{"compound": "0.12% Ta-doped Cu with 200 nm grains and Σ5(100) twist GBs", "method": "PBE activation and segregation energies in a Korhonen-type stress, solute and void model", "decimal logarithm of the life in hours": 4.52}
{"compound": "copper–silver alloy (Ag content: 0.102%, grain size: 80 nm, boundary type: Σ5(310))", "method": "PBE activation and segregation energies in a Korhonen-type stress, solute and void model", "decimal logarithm of the life in hours": 2.67}